Task: estimate the revTPSS result for monoclinic Mo2As2P (Cm) (remark: doubtful: it includes the strain energy of another functional's geometry).
Answer: relative energy taking the Imm2 atomic ordering with 30% unlike-species pairs as zero -28.43 meV per atom